{"compound": "Zr2TiSnS6Se2", "space_group": "Cm, #8", "method": "HSE06+D3(BJ)", "remark": "doubtful: the cell and its end members may not have kept one structure", "mixing energy relative to ZrTiS3Se and ZrSnS3Se in the P3m1 structure [meV atom⁻¹]": 28.43}